Calculated properties

formula; symmetry; case; functional; remark; result
RhIrSr2N2; Pmmm, no. 47; -; DFT-PBEsol; -; "electronic density of states near the Fermi level (within about 0.2 eV) 0.355 states/eV per atom; isotropic shear modulus μ (Hill approximation) 55.94 GPa; VRH-averaged elastic modulus E 144.3 GPa; direction-averaged Drude plasma frequency 5.301 eV; direction-averaged ρλ 13.57 10⁻¹⁶ Ω m²; ν (Hill average) 0.290"
MnSe2; P63/mmc, no. 194; -; DFT-HSE06; "not the ground state; doubtful"; electronic density of states near the Fermi level (within about 0.2 eV) 0.253 states/eV per atom
Ba2SnGe; Amm2; +2.25% biaxial strain in the (001) plane; vdW-DF3-opt2; -; "electronic density of states near the Fermi level (within about 0.2 eV) 0.357 states/eV per atom; Fermi velocity averaged over the Fermi surface 3.213 10⁵ m/s"
HfZr3CN3; P4mm, no. 99; -; DFT-HSE06; -; electronic density of states near the Fermi level (within about 0.2 eV) 0.249 states/eV per atom
W2N; P63/mmc, no. 194; -; DFT (LDA); -; electronic density of states near the Fermi level (within about 0.2 eV) 0.627 states/eV per atom
CuRh2Hf; P4/mmm, no. 123; -; DFT-r2SCAN; -; "electronic density of states near the Fermi level (within about 0.2 eV) 0.835 states/eV per atom; Fermi velocity averaged over the Fermi surface 3.053 10⁵ m/s; direction-averaged Drude plasma frequency 4.290 eV; bare in-plane plasma frequency ωp,ab 4.537 eV; c-axis Drude plasma frequency 3.749 eV; direction-averaged ρλ 11.10 10⁻¹⁶ Ω m²"
Co3N; P6322; -0.75% uniaxial strain along [0001]; DFT-HSE06; -; "electronic density of states near the Fermi level (within about 0.2 eV) 0.219 states/eV per atom; spin polarisation near the Fermi level -82.91 %; largest on-site spin moment 2.145 μB"
TiZr3O; Pm-3m, no. 221; -; rSCAN; -; electronic density of states near the Fermi level (within about 0.2 eV) 0.790 states/eV per atom